First-principles data

| Compound | Space group | System | Theory | Result |
|---|---|---|---|---|
| Ni2GeSi | Pmc21 | +1.5% shear strain between [001] and [010] | SevenNet-0 (machine-learned potential) | E_strain 0.643 meV atom⁻¹; shear stress σs 1.060 GPa |
| ordered W0.5Mo0.5STe | P-6m2 | +1.5% biaxial strain parallel to (0001) | PBE+D3(BJ) | E_strain 6.039 meV atom⁻¹; mean in-plane normal stress in the tension-positive convention 3.024 GPa |
| ordered Ge0.5Si0.5O2 | Cmmm | shear strain of +1.5% between the [010] and [100] directions | LDA | E_strain 0.480 meV atom⁻¹; shear stress σs 1.213 GPa |
| V2H | C222 | -2.4% biaxial (100) strain at constant perpendicular cell length | PET-MAD-S 1.6 (machine-learned potential) | E_strain 14.28 meV atom⁻¹; mean in-plane normal stress in the tension-positive convention -10.22 GPa |